crystal	symmetry	system	functional	remark	result
Ga2AlP3	I-4m2, No. 119	(110) in-plane biaxial strain of +1%	GFN1-xTB (tight binding)	-	energy relative to the unstrained cell 1.407 meV/atom; mean in-plane stress, positive in tension 1.013 GPa
BaPbZr2O6	Pmm2	-3% biaxial strain in the (010) plane	DFT-PBE	-	energy relative to the unstrained cell 25.34 meV/atom; mean in-plane stress, positive in tension -9.555 GPa
Ta4C3N	Fmm2, No. 42	[100], [010] shear strain component = +2.25%	DFT-PBE	doubtful: it includes the strain energy of another functional's geometry	energy relative to the unstrained cell 2.463 meV/atom
Zn4WO7	F-43m, No. 216	(111) in-plane biaxial strain of -1%	DFT-PBE	doubtful: it includes the strain energy of another functional's geometry	energy relative to the unstrained cell 12.59 meV/atom
ordered Sc0.5In0.5N	P3m1, No. 156	biaxially strained by -3% in the (0001) plane, cell otherwise fixed	DFT-PBEsol	-	energy relative to the unstrained cell 31.64 meV/atom; mean in-plane stress, positive in tension -11.90 GPa
IrMoO5	Amm2, No. 38	(001) in-plane biaxial strain of +2.4%	MACE-MPA-0 (machine-learned potential)	-	energy relative to the unstrained cell 18.62 meV/atom; mean in-plane stress, positive in tension 8.686 GPa
ordered Mg0.5Zn0.5O	P3m1, No. 156	(0001) in-plane biaxial strain of -2.25%	PBEsol+D3(BJ)	-	energy relative to the unstrained cell 7.179 meV/atom; mean in-plane stress, positive in tension -4.357 GPa
GeSi5	C2/m, No. 12	+2% strain along [010], no Poisson relaxation	PET-OMAD-S (machine-learned potential)	-	energy relative to the unstrained cell 3.806 meV/atom; uniaxial stress, positive in tension 2.951 GPa
MgHfSi2O7	C2, No. 5	biaxially strained by +2.4% in the (010) plane, cell otherwise fixed	PET-MAD-S 1.6 (machine-learned potential)	-	energy relative to the unstrained cell 13.51 meV/atom; mean in-plane stress, positive in tension 7.561 GPa
Pb3S2Se	Immm, No. 71	uniaxial strain ε = -0.75% along [100]	PET-MAD-S 1.6 (machine-learned potential)	-	energy relative to the unstrained cell 0.246 meV/atom; uniaxial stress, positive in tension -0.378 GPa
Ba2LaCu2TlO7	Pmm2	-0.5% uniaxial strain along [001]	DFT-PBEsol	-	energy relative to the unstrained cell 0.166 meV/atom; uniaxial stress, positive in tension -0.615 GPa
AgAu2	Cmcm, No. 63	(001) in-plane biaxial strain of +0.5%	EAM (force field)	-	energy relative to the unstrained cell 0.223 meV/atom; mean in-plane stress, positive in tension 0.422 GPa
hcp Au	P6_3/mmc, No. 194	(11-20) in-plane biaxial strain of -0.5%	EAM (force field)	-	energy relative to the unstrained cell 0.387 meV/atom; mean in-plane stress, positive in tension -0.688 GPa
awaruite (Ni3Fe)	-	(001) in-plane biaxial strain of -4.5%	PET-OMat-S (machine-learned potential)	-	energy relative to the unstrained cell 39.50 meV/atom; mean in-plane stress, positive in tension -14.60 GPa
TaMo	Cmmm, No. 65	(100) in-plane biaxial strain of +1.5%	PET-OMat-S (machine-learned potential)	-	energy relative to the unstrained cell 7.545 meV/atom; mean in-plane stress, positive in tension 4.732 GPa
wurtzite InN	P63mc	+2% biaxial strain in the (10-10) plane	DFT-PBEsol	-	energy relative to the unstrained cell 8.007 meV/atom; mean in-plane stress, positive in tension 4.271 GPa
Fe3C	Pnma, No. 62	(001) in-plane biaxial strain of -1.6%	PET-OMat-S (machine-learned potential)	-	energy relative to the unstrained cell 5.279 meV/atom; mean in-plane stress, positive in tension -5.524 GPa
Ti2N2O	Cmc2_1, No. 36	(010) in-plane biaxial strain of -1.5%	SevenNet-l3i5 (machine-learned potential)	-	energy relative to the unstrained cell 2.612 meV/atom; mean in-plane stress, positive in tension -1.557 GPa
CuAu-ordered AgInSe2	P-4m2	+3% biaxial strain in the (110) plane, other dimensions held	MACE-MPA-0+D3(BJ) (machine-learned potential)	-	energy relative to the unstrained cell 14.49 meV/atom; mean in-plane stress, positive in tension 2.601 GPa
Ba2SrTi3O9	P-3m1, No. 164	uniaxial strain ε = -3% along [11-20]	DFT-PBE	-	energy relative to the unstrained cell 10.53 meV/atom; uniaxial stress, positive in tension -8.699 GPa
SiC	P-6m2, No. 187	(0001) in-plane biaxial strain of +2.4%	DFT (LDA)	-	energy relative to the unstrained cell 32.93 meV/atom; mean in-plane stress, positive in tension 15.68 GPa
Ga6AlP2As5	Cm, No. 8	+1% strain along [100], no Poisson relaxation	DFT-PBE	-	energy relative to the unstrained cell 0.673 meV/atom; uniaxial stress, positive in tension 1.094 GPa
PtPdSi2	Pmn2_1, No. 31	biaxially strained by +2.4% in the (100) plane, cell otherwise fixed	MACE-MPA-0 (machine-learned potential)	-	energy relative to the unstrained cell 18.57 meV/atom; mean in-plane stress, positive in tension 7.676 GPa
ordered Sn0.5Ge0.5C7	P-4m2, No. 115	(001) in-plane biaxial strain of +0.5%	RPBE+D3	-	energy relative to the unstrained cell 0.691 meV/atom; mean in-plane stress, positive in tension 3.199 GPa
GeSSe	Cc, No. 9	-3% strain along [001], no Poisson relaxation	DFT-PBEsol	-	energy relative to the unstrained cell 4.238 meV/atom; uniaxial stress, positive in tension -1.804 GPa
Ru9Pt	P-6m2, No. 187	biaxially strained by -1.5% in the (10-10) plane, cell otherwise fixed	PET-MAD-S 1.6 (machine-learned potential)	-	energy relative to the unstrained cell 12.93 meV/atom; mean in-plane stress, positive in tension -10.49 GPa
ordered Sn0.25Si0.75	P3m1, No. 156	+3.6% strain along [1-100], no Poisson relaxation	PET-MAD-S 1.6 (machine-learned potential)	-	energy relative to the unstrained cell 11.49 meV/atom; uniaxial stress, positive in tension 4.309 GPa
HfSSe	P3m1	-1.5% uniaxial strain along [1-100]	PBE+D3(BJ)	-	energy relative to the unstrained cell 2.112 meV/atom; uniaxial stress, positive in tension -1.915 GPa
TaNbW2O8	Cmm2, No. 35	(010) in-plane biaxial strain of -1%	PET-OMat-S (machine-learned potential)	doubtful: it relaxed to a cell whose proportions differ from the given one's by over 8%	energy relative to the unstrained cell 3.792 meV/atom; mean in-plane stress, positive in tension -4.994 GPa
Ca6MgTl	R-3m, No. 166	(0001) in-plane biaxial strain of -3%	SevenNet-l3i5 (machine-learned potential)	-	energy relative to the unstrained cell 7.832 meV/atom; mean in-plane stress, positive in tension -1.186 GPa
RuCo2NiSi8	Pmmm, No. 47	(001) in-plane biaxial strain of +0.75%	DFT-r2SCAN	doubtful	energy relative to the unstrained cell 1.217 meV/atom
Mg2AsCl	R3m, No. 160	uniaxial strain ε = +2.25% along [0001]	PW91	-	energy relative to the unstrained cell 0.887 meV/atom; uniaxial stress, positive in tension 0.413 GPa